Calculated properties

Q: What does DD-PBE0 on HSE06 geometries give for Sb on Al's site in α-Al2O3 (space group R-3c) (charge +1, spin 1/2, about C3 symmetry, nucleus: Al with 6 O at 1.83 to 2.03 Å, 2.86 Å from the atom with the most spin) (remark: this charge is never the stable one; the isotropic part lacks core polarization)?
A: The isotropic ²⁷Al hyperfine coupling a is -2.53 MHz and the axial ²⁷Al hyperfine coupling b (A∥ = a + 2b) is 0.34 MHz.

Q: What does DD-PBE0 on HSE06 geometries give for the point defect Si_{Al} in 2H-AlN (charge 0, spin 1/2, about Cs symmetry, nucleus: Al with 4 N at 1.88 to 1.90 Å, 3.15 Å from the atom with the most spin) (remark: this charge is never the stable one; the isotropic part lacks core polarization)?
A: The isotropic ²⁷Al hyperfine coupling a is 70.1 MHz and the axial ²⁷Al hyperfine coupling b (A∥ = a + 2b) is 2.54 MHz.